Computed values

compound, symmetry, method, result
Ra3Ca2Si2N6, "C2/c, No. 15", r²SCAN, zz component of the Ca electric-field-gradient tensor in its principal axis system 5.85 ×10²¹ V/m²; asymmetry parameter of the electric field gradient at Ca 0.48; magnitude of the Ca quadrupole coupling constant 5.77 MHz; highest pure quadrupole resonance frequency of calcium 1.21 MHz; zz component of the Si electric-field-gradient tensor in its principal axis system 2.79 ×10²¹ V/m²; asymmetry parameter of the electric field gradient at Si 0.30
BaY2PdSe4, Cmcm, r2SCAN+rVV10, zz component of the Ba electric-field-gradient tensor in its principal axis system 5.74 ×10²¹ V/m²; asymmetry parameter of the electric field gradient at Ba 0.07; magnitude of the Ba quadrupole coupling constant 32.8 MHz; highest pure quadrupole resonance frequency of barium 16.4 MHz; zz component of the Y electric-field-gradient tensor in its principal axis system 2.31 ×10²¹ V/m²; asymmetry parameter of the electric field gradient at Y 0.87